Ge-alloyed polar Pca2₁ ZrO$_2$ with Ge on 6.25% of cation sites ((001) epitaxial film, biaxial strain of +2%, alloy modelled by one Zr$_{30}$Ge$_2$O$_{64}$ SQS, spatially uniform switching where the spacer layers turn polar and the polar layers turn into spacers) was studied in PBEsol (remark: the same calculation in r2SCAN+rVV10 missed its lab check; real films switch at far lower fields), where its theoretical intrinsic coercivity from the steepest slope of the polarization-reversal path, forward equals 23.4 MV/cm and its intrinsic coercive field for backward switching, from the steepest slope of the energy path equals 27.9 MV/cm.

Within PBEsol, wurtzite Al0.75Sc0.25N with Zn on 8.33% of the cation sites and O on 8.33% of the anion sites (stress-free, one quasi-random Al32Sc12Zn4N44O4 cell, uniform polarization reversal through the layered hexagonal structure) (remark: the same calculation in r2SCAN+rVV10 missed its lab check; real films switch at far lower fields) is found to have a theoretical intrinsic coercivity from the steepest slope of the polarization-reversal path, forward of 13.9 MV/cm and an intrinsic coercive field for backward switching, from the steepest slope of the energy path of 12.9 MV/cm.

Al/Nb co-substituted Pca2₁ HfO$_2$ (Al on 3.12% of cation sites, Nb on 3.12% of cation sites) (fully relaxed at zero stress, one Hf$_{30}$AlNbO$_{64}$ special quasirandom structure, uniform switching path that exchanges the polar and spacer layers) was studied in PBEsol (remark: the same calculation in r2SCAN+rVV10 missed its lab check; real films switch at far lower fields), where its theoretical intrinsic coercivity from the steepest slope of the polarization-reversal path, forward equals 12.6 MV/cm and its intrinsic coercive field for backward switching, from the steepest slope of the energy path equals 12.4 MV/cm.

Within LDA, polar orthorhombic (Pca2_1) ZrO$_2$, Y on 6.25% of cation sites, Ti on 3.12% of cation sites, compensating O vacancies on 1.56% of O sites (fully relaxed at zero stress, one Zr$_{29}$Y$_2$TiO$_{63}$ special quasirandom structure, uniform switching path that exchanges the polar and spacer layers) (remark: the same calculation in r2SCAN+rVV10 missed its lab check; real films switch at far lower fields) is found to have a theoretical intrinsic coercivity from the steepest slope of the polarization-reversal path, forward of 9.4 MV/cm and an intrinsic coercive field for backward switching, from the steepest slope of the energy path of 8.8 MV/cm.

Within r²SCAN+rVV10, wurtzite AlN with Ca on 8.33% of the cation sites and Si on 8.33% of the cation sites ((0001) film at -2% biaxial strain, one quasi-random Al40Ca4Si4N48 cell, uniform polarization reversal through the layered hexagonal structure) (remark: this method missed its lab check; real films switch at far lower fields) is found to have a theoretical intrinsic coercivity from the steepest slope of the polarization-reversal path, forward of 50.2 MV/cm and an intrinsic coercive field for backward switching, from the steepest slope of the energy path of 50.4 MV/cm.

Within r2SCAN, cation–anion codoped Pca2₁ HfO$_2$ (La on 3.12% of cation sites, F on 1.56% of anion sites) (fully relaxed at zero stress, one Hf$_{31}$LaO$_{63}$F special quasirandom structure, uniform switching path that exchanges the polar and spacer layers) (remark: the same calculation in r2SCAN+rVV10 missed its lab check; real films switch at far lower fields) is found to have a theoretical intrinsic coercivity from the steepest slope of the polarization-reversal path, forward of 16.9 MV/cm and an intrinsic coercive field for backward switching, from the steepest slope of the energy path of 15.3 MV/cm.

Within r²SCAN+rVV10, polar Pca2₁ ZrO$_2$ containing Y on 6.25% of cation sites together with compensating O-site vacancies on 1.56% of O sites (uniform switching through the tetragonal structure, (001) film, ε$_{biax}$ = -2%, one quasirandom Zr$_{30}$Y$_2$O$_{63}$ cell) (remark: this method missed its lab check; real films switch at far lower fields) is found to have a theoretical intrinsic coercivity from the steepest slope of the polarization-reversal path, forward of 7.6 MV/cm and an intrinsic coercive field for backward switching, from the steepest slope of the energy path of 7.0 MV/cm.

polar Pca2₁ orthorhombic ZrO$_2$ ((111) film, biaxial strain ε = +3%, uniform switching, oxygen passing through the cation planes via the Pbcm structure) was studied in LDA (remark: the same calculation in r2SCAN+rVV10 missed its lab check; real films switch at far lower fields), where its theoretical intrinsic coercivity from the steepest slope of the polarization-reversal path, forward equals 15.9 MV/cm and its intrinsic coercive field for backward switching, from the steepest slope of the energy path equals 16.0 MV/cm.